BPSG dielectric containing three boron and two phosphorus atoms per 14 silicon atoms (represented by Si28B6P4O75), reaction B-O + HF → B-F + H-O of one molecule with one B-O bond, at one 1.35 Å bond selected for low product energy, attacked B coordinated by 3 O, leaving O by 1 B and 1 Si, B–O–Si angle 134° by r2SCAN+rVV10 (remark: not checked against measurements; the glass is a bond-switching model) → pre-reaction complex (PRC) formation energy from the free gas molecule and the empty glass host -0.50 eV
phosphosilicate glass with one P to eight Si (modelled as Si32P4O74), reaction P=O + H2O → P(OH)-OH of one molecule with one P=O bond, at one 1.46 Å bond picked as typical, with the attacked P bonded to 4 O, and the double bond's O to 1 P by rev-vdW-DF2 on r2SCAN+rVV10 geometries (remark: not checked against measurements; the glass is a bond-switching model) → pre-reaction complex (PRC) formation energy from the free gas molecule and the empty glass host -0.57 eV
Si2N2O (amorphous), reaction Si-O + HBr → Si-Br + H-O of one molecule with one Si-O bond, for one representative 1.6 Å Si–O bond, attacked Si coordinated by 3 O and 1 N, leaving O by 2 Si, Si–O–Si angle 145° by r2SCAN on r2SCAN+rVV10 geometries (remark: not checked against measurements; a learned potential made the glass; other bonds change too) → pre-reaction complex (PRC) formation energy from the free gas molecule and the empty glass host 3.30 eV
amorphous SiO2, reaction Si-O + H2 → Si-H + H-O of one molecule with one Si-O bond, at one 1.62 Å bond picked for a low transition state, with the attacked Si bonded to 4 O, and the leaving O to 2 Si at an angle of 132° to the bond by PBE0-D3(BJ) on r2SCAN+rVV10 geometries (remark: not checked against measurements; a learned potential made the glass) → pre-reaction complex (PRC) formation energy from the free gas molecule and the empty glass host -0.13 eV
hydrogenated amorphous silicon nitride (SiN:H) with 20% H (modelled as Si44N62H26), reaction Si-H + H2S → Si-SH + H2 of one molecule with one Si-H bond, at one 1.47 Å bond picked as typical, with the attacked Si bonded to 1 H and 3 N, and the leaving H to 1 Si by r2SCAN on r2SCAN+rVV10 geometries (remark: not checked against measurements; the glass is a bond-switching model) → pre-reaction complex (PRC) formation energy from the free gas molecule and the empty glass host 0.72 eV
amorphous hydrogenated silicon carbonitride (a-SiCN:H) containing 39 at.% hydrogen (Si36N22C28H54 model), reaction Si-C + H2S → Si-SH + H-C of one molecule with one Si-C bond, for one 1.92 Å Si–C bond selected for low transition-state energy, attacked Si coordinated by 2 N and 2 C, leaving C by 1 H and 3 Si, at 93°, 102° and 146° to the breaking bond by PBE0-D3(BJ) on r2SCAN+rVV10 geometries (remark: not checked against measurements; the glass is a bond-switching model) → pre-reaction complex (PRC) formation energy from the free gas molecule and the empty glass host -0.51 eV
Si36O75H6 model of amorphous SiO2 with a 1:6 OH-to-Si ratio, reaction Si-O + NH3 → Si-NH2 + H-O of one molecule with one Si-O bond, representative scissile bond of 1.61 Å, attacked Si center 4-fold coordinated by O, departing O 2-fold by Si with a bond angle of 156° by r2SCAN on r2SCAN+rVV10 geometries (remark: not checked against measurements; the glass is a bond-switching model) → pre-reaction complex (PRC) formation energy from the free gas molecule and the empty glass host -0.11 eV
TiO2 (amorphous), reaction Ti-O + H2 → Ti-H + H-O of one molecule with one Ti-O bond, single site chosen for a low-energy product: bond length 1.82 Å, Ti under attack with 5 O neighbors, departing O with 2 Ti neighbors and a bond angle of 146° by rev-vdW-DF2 on r2SCAN+rVV10 geometries (remark: not checked against measurements; a learned potential made the glass; other bonds change too; the search is unsure in glasses with a metal) → pre-reaction complex (PRC) formation energy from the free gas molecule and the empty glass host 0.77 eV
amorphous Si-O-C network in which 9% of the atoms are C and none are H (model stoichiometry Si42C10O64), reaction Si-C + NH3 → Si-NH2 + H-C of one molecule with one Si-C bond, r(Si–C) = 2.05 Å, one bond selected for low ETS, attacked Si CN = 2 (O) + 2 (C), leaving C CN = 4 (Si), θ(Si–C–Si) = 100°/101°/113° to this bond by r2SCAN on r2SCAN+rVV10 geometries (remark: not checked against measurements; the glass is a bond-switching model) → pre-reaction complex (PRC) formation energy from the free gas molecule and the empty glass host -0.44 eV
Na2Si2O5 (amorphous), reaction Na-O + H2O → Na-OH + H-O of one molecule with one Na-O bond, at one 2.2 Å bond picked for a low transition state and for a low product, with the attacked Na bonded to 3 O, and the leaving O to 1 Si and 2 Na at angles of 87° and 145° to the bond by PBE0-D3(BJ) on r2SCAN+rVV10 geometries (remark: not checked against measurements; a learned potential made the glass; other bonds change too; the search is unsure in glasses with a metal) → pre-reaction complex (PRC) formation energy from the free gas molecule and the empty glass host -1.22 eV
porous methylated silica glass (SiCOH) containing two CH3 groups per three Si (modeled by Si27C18O45H54), reaction Si-CH3 + H2O → Si-OH + CH4 of one molecule with one Si-CH3 bond, for one representative 1.84 Å Si–C bond, attacked Si coordinated by 3 O and 1 C, leaving C by 3 H and 1 Si, at 111°, 111° and 111° to the breaking bond by PBE0-D3(BJ) on r2SCAN+rVV10 geometries (remark: not checked against measurements; the glass is a bond-switching model) → pre-reaction complex (PRC) formation energy from the free gas molecule and the empty glass host -0.41 eV
non-crystalline SiBCN with 8 atom % H (represented by Si28B24N54C8H10), reaction B-N + H2 → B-H + H-N of one molecule with one B-N bond, at one reaction site screened for a low transition-state energy, with a 1.46 Å bond, first shell of attacked B: 1 N and 2 C, of leaving N: 1 B and 2 Si at 98° and 130° from that bond by PBE0-D3(BJ) on r2SCAN+rVV10 geometries (remark: not checked against measurements; the glass is a bond-switching model; this glass's gap and easiest reactions may be those of defects) → pre-reaction complex (PRC) formation energy from the free gas molecule and the empty glass host -0.18 eV